Computed values

TASK predicts that W$_{4}$Mo$_{3}$ (I4/mmm, tetragonal) (+2% [110] uniaxial strain) (remark: doubtful) has a density of states within about 0.2 eV of the Fermi level of 0.416 states/eV per atom. PBEsol predicts that Ba2Pt4GeSb3 (P-4m2) (+2.4% biaxial strain in the (110) plane, other dimensions held) (remark: doubtful) has a density of states within about 0.2 eV of the Fermi level of 0.595 states/eV per atom. HSE12s gives gamma-TiCu (P4/nmm) (+2.25% shear strain between [110] and [001]) a density of states within about 0.2 eV of the Fermi level of 0.463 states/eV per atom, a mean Fermi velocity of 4.380 10⁵ m/s, an energy relative to the unstrained cell of 1.851 meV/atom and a shear stress of 1.767 GPa. PBEsol predicts that MgCuNiIn (F$\bar{4}$3m, cubic) has a density of states within about 0.2 eV of the Fermi level of 0.372 states/eV per atom, a mean Fermi velocity of 8.751 10⁵ m/s, a shear modulus (Hill average) of 44.27 GPa, a Young's modulus (Hill average) of 116.9 GPa, an elastic constant C11 of 132.3 GPa and an elastic constant C12 of 96.29 GPa. r²SCAN+SOC predicts that ZrMoSi$_{2}$C$_{4}$ (P3m1, trigonal) has a density of states within about 0.2 eV of the Fermi level of 0.253 states/eV per atom. OFR2 gives Sn$_{2}$Hg$_{2}$Se$_{3}$Te (R3m, rhombohedral) a density of states within about 0.2 eV of the Fermi level of 0.201 states/eV per atom. HSE03 predicts that Mn$_{2}$CoGe (P4/mmm, tetragonal) (remark: doubtful: it relaxed to a cell whose proportions differ from the given one's by over 8%) has a density of states within about 0.2 eV of the Fermi level of 0.333 states/eV per atom, a spin polarisation near the Fermi level of -18.91 % and a largest spin moment on one atom of 4.206 μB. WC gives PdCoFe4 (P4/mmm) a density of states within about 0.2 eV of the Fermi level of 0.786 states/eV per atom, a spin polarisation near the Fermi level of -61.51 % and a largest spin moment on one atom of 2.774 μB. LDA predicts that CeIrSn$_{3}$ (I4mm, tetragonal) (with the lattice vectors of CeIrGe$_{3}$) has a density of states within about 0.2 eV of the Fermi level of 1.811 states/eV per atom, a spin polarisation near the Fermi level of 47.01 % and a largest spin moment on one atom of 0.338 μB. PBEsol gives Ba$_{2}$IrNiZn$_{6}$ (R$\bar{3}$m, rhombohedral) (+2% [1$\bar{1}$00] uniaxial strain) a density of states within about 0.2 eV of the Fermi level of 0.462 states/eV per atom, an energy relative to the unstrained cell of 1.035 meV/atom and a uniaxial stress, positive in tension of 0.756 GPa. PBEsol predicts that LaYFe$_{2}$CSi$_{2}$ (Cm, monoclinic) (-1.2% [010] uniaxial strain) has a density of states within about 0.2 eV of the Fermi level of 0.468 states/eV per atom, an energy relative to the unstrained cell of 1.346 meV/atom and a uniaxial stress, positive in tension of -2.253 GPa. LAK gives CuScGaTe$_{4}$ (P222, orthorhombic) a density of states within about 0.2 eV of the Fermi level of 0.605 states/eV per atom. PBEsol predicts that cobalt diboride (Pmmn, orthorhombic) has a density of states within about 0.2 eV of the Fermi level of 0.658 states/eV per atom. MGGAC gives YbPt (Pm$\bar{3}$m, cubic) (+2.4% equibiaxial strain in (111)) a density of states within about 0.2 eV of the Fermi level of 0.298 states/eV per atom and a mean Fermi velocity of 3.716 10⁵ m/s. BEEF-vdW predicts that TaWIr$_{6}$ (P$\bar{6}$m2, hexagonal) (+1% equibiaxial strain in (0001)) has a density of states within about 0.2 eV of the Fermi level of 0.498 states/eV per atom, an energy relative to the unstrained cell of 5.756 meV/atom and a mean in-plane stress, positive in tension of 6.298 GPa. r2SCAN gives IrSn2 (Fm-3m) a density of states within about 0.2 eV of the Fermi level of 0.414 states/eV per atom, a mean Fermi velocity of 8.017 10⁵ m/s, a shear modulus (Hill average) of 36.89 GPa, a Young's modulus (Hill average) of 101.1 GPa, an elastic constant C11 of 184.0 GPa and an elastic constant C12 of 101.9 GPa.